rVV10 run on ordered Hf0.5Ti0.5Se1.75Te0.25 (Pm) finished: formation enthalpy = -1.10 eV per atom
r2SCAN+rVV10 run on MgGeF4 (P1), ultrathin sheet, 1 layer finished: ionisation energy = 7.43 eV